Crystal & Case & Method & Remark & Result \\
\hline
atomic F adsorbed on amorphous Al2O3 with 7.2 OH per nm² & coverage 0.90 per nm² & HSE06-D3//r2SCAN+rVV10 & not checked against measurements; one small patch, and a learned potential made the glass; the surface is metastable, as it has a lower form; a bond of the surface opens & adsorption energy (negative if bound) -2.22 eV; E(adsorbate/surface) − E(surface) − ½E(F$_2$) -1.45 eV \\
butane adsorbed on bare Cu(111) & coverage 1.14 × 10¹⁴ cm⁻², molecular state & r2SCAN+rVV10 & this method missed its lab check & adsorption energy (negative if bound) -0.52 eV \\
AlMe3 adsorbed on dried amorphous SiO2, with strained, exposed Si and 1.4 free OH per nm² & coverage 0.69 × 10¹⁴ cm⁻², molecular state & rev-vdW-DF2//r2SCAN+rVV10 & the same calculation in r2SCAN+rVV10 missed its lab check; partly dissociated, with a bond stretched by over 18%; one small patch, and a learned potential made the glass; counts from the monomer, though the vapour can be largely dimers; the surface is metastable, as it has a lower form; at best metastable, as a reacted form is lower in r2SCAN+rVV10 & adsorption energy (negative if bound) -1.34 eV \\
TiCl4 adsorbed on bare AlN(10-10) & coverage 1.08 per nm², intact & rev-vdW-DF2//r2SCAN+rVV10 & not checked against measurements; partly dissociated, with a bond stretched by over 18% & adsorption energy (negative if bound) -4.33 eV \\
HfF4 adsorbed on Si0.5Ge0.5(100)-(2×1), with one H on each dimer atom & coverage 0.82 per nm², intact & r2SCAN+rVV10 & not checked against measurements; one random arrangement of the alloy & adsorption energy (negative if bound) -0.62 eV \\
adsorbed SnCl$_4$ on hydroxylated anatase-TiO$_2$(001), 4.7 terminal OH/nm² & coverage 0.78 × 10¹⁴ cm⁻², molecular state & r2SCAN+rVV10 & not checked against measurements; the real surface's reconstruction is left out & adsorption energy (negative if bound) -0.83 eV \\
(benzene)(1,3-cyclohexadiene)ruthenium adsorbed on bare β-Mo2N(001) & coverage 0.69 per nm², intact & rev-vdW-DF2 & the same calculation in r2SCAN+rVV10 missed its lab check; partly dissociated, with a bond stretched by over 18%; the surface is metastable, as it has a lower form & adsorption energy (negative if bound) -2.76 eV \\
Ir(EtCp)(CO)2 adsorbed on Ir(111) & - & rev-vdW-DF2 & this method missed its lab check & adsorption energy E$_{ads}$ (negative = bound) -3.63 eV; formation energy relative to Ir(s), CH$_4$(g), H$_2$O(g) and H$_2$(g) 7.78 eV \\
Zr(NMe2)4 adsorbed on Si(100)-(2×1), with one Cl on each dimer atom & coverage 0.85 per nm², intact & RPBE-D3//r2SCAN+rVV10 & not checked against measurements; the gap nearly closes, so it's sensitive to the cell and method; at best metastable, as a reacted form is lower in r2SCAN+rVV10 & adsorption energy (negative if bound) -0.57 eV \\
acetic acid adsorbed on amorphous Si3N4 with 4.3 NH2 and 4.3 NH per nm² & coverage 0.86 per nm², intact & RPA@PBEsol//r2SCAN+rVV10 & not checked against measurements; one small patch, and a learned potential made the glass; the surface is metastable, as it has a lower form & adsorption energy (negative if bound) -0.75 eV \\
SiH$_2$Cl$_2$ on Ru(0001) precovered with 0.25 ML O in hcp sites, (2×2) cell & coverage 0.99 × 10¹⁴ cm⁻², molecular state & r2SCAN+rVV10 & not checked against measurements; at best metastable, as a reacted form is lower in r2SCAN+rVV10 & adsorption energy (negative if bound) -0.83 eV \\
Ru(tmm)(CO)3 adsorbed on Ru/Si-terminated CsCl-type RuSi(110) & tmm: trimethylenemethane & r2SCAN+rVV10//rev-vdW-DF2 & the same calculation in rev-vdW-DF2 missed its lab check & adsorption energy E$_{ads}$ (negative = bound) -0.62 eV; formation energy relative to Ru(s), CH$_4$(g), H$_2$O(g) and H$_2$(g) 10.92 eV \\
CH$_3$NC(CH$_3$)NCH$_2$(ads) on NiSi(111) with Ni/Si termination & - & r2SCAN+rVV10//rev-vdW-DF2 & the same calculation in rev-vdW-DF2 missed its lab check & adsorption energy E$_{ads}$ (negative = bound) -3.65 eV; formation energy w.r.t. CH$_4$(g) + NH$_3$(g) + H$_2$(g) 3.27 eV \\
BHBr$_2$_ads on tungsten (110) & - & RPBE//rev-vdW-DF2 & the same calculation in rev-vdW-DF2 missed its lab check; some starts fell apart, so it may be short-lived & adsorption energy E$_{ads}$ (negative = bound) -1.79 eV; formation energy w.r.t. HBr(g) + BH$_3$(g) + H$_2$(g) -3.22 eV \\
adsorbed SiCl$_4$ on 4H-SiC(000$\bar{1}$):H with every surface C site bearing one H & coverage 1.02 × 10¹⁴ cm⁻², molecular state & RPBE-D3//r2SCAN+rVV10 & not checked against measurements & adsorption energy (negative if bound) -0.40 eV \\
adsorption system of C$_2$H$_6$ on hydroxylated ZrO$_2$($\bar{1}$11) (monoclinic phase), 4.5 bridging OH nm^-2 & coverage 0.75 × 10¹⁴ cm⁻², molecular state & RPBE-D3//r2SCAN+rVV10 & not checked against measurements & adsorption energy (negative if bound) -0.35 eV \\
N2O adsorbed on Ni(111) & - & RPBE//rev-vdW-DF2 & the same calculation in rev-vdW-DF2 missed its lab check & adsorption energy E$_{ads}$ (negative = bound) 0.42 eV; formation energy w.r.t. NH$_3$(g) + H$_2$O(g) + H$_2$(g) 4.79 eV \\
SiH$_4$ on GaN(0001) terminated by a 3:1 mix of OH and H$_2$O on the top Ga atoms & coverage 0.95 × 10¹⁴ cm⁻², molecular state & rev-vdW-DF2//r2SCAN+rVV10 & not checked against measurements; the slab has an unscreened polarization field; the surface is metastable, as it has a lower form; at best metastable, as a reacted form is lower in r2SCAN+rVV10 & adsorption energy (negative if bound) -0.18 eV \\
HCN adsorbed on Si-terminated C54-TiSi2(111) & - & r2SCAN+rVV10//rev-vdW-DF2 & the same calculation in rev-vdW-DF2 missed its lab check & adsorption energy E$_{ads}$ (negative = bound) -1.68 eV; formation energy w.r.t. CH$_4$(g) + NH$_3$(g) + H$_2$(g) 1.91 eV \\
GaEt3 adsorbed on TiN(111), with a full layer of NH in the places of the next N & coverage 1.08 per nm², intact & vdW-DF2 & not checked against measurements; an idealized termination & adsorption energy (negative if bound) -0.75 eV \\
AlMe3 adsorbed on aminated monoclinic HfO2(001), with 3.8 bridging NH2 and 3.8 bridging OH per nm² & coverage 0.95 × 10¹⁴ cm⁻², molecular state & RPBE-D3//r2SCAN+rVV10 & not checked against measurements; counts from the monomer, though the vapour can be largely dimers; the surface is metastable, as it has a lower form & adsorption energy (negative if bound) -1.33 eV \\
SiHCl$_3$(ads) on CoSi(100) with Co/Si termination & - & RPBE//rev-vdW-DF2 & the same calculation in rev-vdW-DF2 missed its lab check; a pose with a barely broken bond is lower; some starts fell apart, so it may be short-lived & adsorption energy E$_{ads}$ (negative = bound) 0.01 eV; formation energy w.r.t. HCl(g) + SiH$_4$(g) + H$_2$(g) -2.13 eV \\
NbH3Cp2 adsorbed on Si-terminated NbSi2(10-12) precovered with 4.9 I per nm² & 2.05 nm² cell & rev-vdW-DF2 & this method missed its lab check on clean surfaces; the surface itself rearranges & adsorption energy E$_{ads}$ (negative = bound) -1.11 eV; change in adsorption energy relative to the clean surface (positive = weaker binding) 0.40 eV \\
HCOOH on substrate-free graphene & coverage 0.77 × 10¹⁴ cm⁻², molecular state & r2SCAN+rVV10 & - & adsorption energy (negative if bound) -0.25 eV \\